First-principles data

According to r2SCAN, NiCa6Sr2 in Fm-3m has a net moment of 0.13 μB per atom. According to r2SCAN, NbCoCuGa in F-43m has a net moment of 0.00 μB per atom. According to r²SCAN+U, PdCuTl2F6 in I4/mmm has a net moment of 0.00 μB per atom. At the r²SCAN+rVV10 level, AmO2F2 in R-3m shows a net moment of 0.00 μB per atom. According to r²SCAN+U+rVV10, GaInMnBr4 in P2_1/m has a net moment of 0.00 μB per atom. According to r²SCAN+rVV10, NpBi3K3Se8 in R-3m has a net moment of 0.00 μB per atom. At the r²SCAN+U+rVV10 level, Au2MnI4 in I-42m shows a net moment of 0.00 μB per atom. According to r2SCAN, cuprorivaite (CuCaSi4O10) has a net moment of 0.06 μB per atom. According to r²SCAN+rVV10, AgSr2Cl6 in P2_1/c has a net moment of 0.11 μB per atom. According to r2SCAN, Fe3MnNb2 in P6_3/mmc has a net moment of 0.35 μB per atom. According to r²SCAN+U, Ca2Co2B2P4O16(OH)2·4H2O in P-1 has a net moment of 0.07 μB per atom. At the r²SCAN+rVV10 level, Rb3LiU3Se8 in R-3m shows a net moment of 0.40 μB per atom. At the r²SCAN+rVV10 level, PuRb2Se3 in C2/m shows a net moment of 0.67 μB per atom. At the r²SCAN+U level, InFeCaO4 in Cmcm shows a net moment of 0.00 μB per atom. According to r2SCAN, Cu3Ba2O6 in P2/m has a net moment of 0.00 μB per atom. According to r²SCAN+U, U2KO6 in F-43m has a net moment of 0.11 μB per atom. According to r2SCAN, Cu2Zn3(SO4)2(OH)6·4H2O in P-1 has a net moment of 0.00 μB per atom. At the r²SCAN+U level, La2Ti3VO10 in C222 shows a net moment of 0.19 μB per atom. According to r²SCAN+U, Sr2NiNbO6 in C2/m has a net moment of 0.10 μB per atom. At the r2SCAN level, Ca2MnRh4Ge3 in P-4m2 shows a net moment of 0.00 μB per atom. At the r²SCAN+rVV10 level, PaSr2S4 in Pbam shows a net moment of 0.00 μB per atom. According to r2SCAN, TaNpRbO6 in Imma has a net moment of 0.00 μB per atom. According to r²SCAN+rVV10, Cr2ScNa3Te6 in C2/m has a net moment of 0.00 μB per atom. At the r²SCAN+U+rVV10 level, CsGe2VBr8 in P-3 shows a net moment of 0.00 μB per atom. At the r2SCAN level, Ti3Mg in P-6m2 shows a net moment of 0.00 μB per atom. At the r²SCAN+rVV10 level, PuMgNa2Te4 in P2/m shows a net moment of 0.00 μB per atom. According to r²SCAN+U, Ti2Pu2O7 in C2/m has a net moment of 0.00 μB per atom. According to r²SCAN+rVV10, C16H26Cl2CoN2O2 in P-1 has a net moment of 0.06 μB per atom. According to r2SCAN, Rh6FeCr5 in Immm has a net moment of 0.00 μB per atom. According to r2SCAN, PuU2Na3S6 in C2/m has a net moment of 0.92 μB per atom. According to r²SCAN+rVV10, V2MnS6 in C2/m has a net moment of 0.56 μB per atom. According to r2SCAN, GaRhNiV in I-4m2 has a net moment of 0.26 μB per atom.